triclinic Ba3Sb2O6 (space group P-1, No. 2), element: Sb
functional: r2SCAN
field gradient Vzz at Sb: -34.22 10²¹ V/m²
asymmetry η of the gradient at Sb: 0.11
quadrupole coupling of ¹²¹Sb: 449.3 MHz
frequency of ¹²¹Sb's highest NQR line: 134.4 MHz